According to r2SCAN molecular dynamics, the recoil ejection of AlF2 from the surface of rearranged form of amorphous Al2O3 with OH, then modified (added HF: 1.8 per nm²) (kick along the outward normal to the group AlF2 as a whole, which has 2 Al-O bonds to the surface and whose Al lies 1.68 Å below the highest atom, 1.11 nm² cell at 0 K, one trajectory after a recoil of 18.77 eV) (remark: may be off, as the trajectory didn't conserve energy well; a learned potential made the glass) has an angle of its flight from the normal (as the Al2F2O(OH)2 comes clear) of 70 degrees, a kinetic energy of its lateral motion (as the Al2F2O(OH)2 comes clear) of 2.82 eV, a kinetic energy of its rotation and vibration (as the Al2F2O(OH)2 comes clear) of 2.98 eV, a kinetic energy of the slab (as the Al2F2O(OH)2 comes clear) of 2.68 eV and a largest displacement in the slab (as the Al2F2O(OH)2 comes clear) of 2.38 Å.